First-principles data

2H-molybdenum ditelluride (P63/mmc), lead-on-molybdenum substitution (Pb_{Mo}) by r²SCAN+rVV10 with HSE06 band edges (remark: such peaks were too low in GaN) -> emission peak energy for radiative hole capture in charge state -1 0.73 eV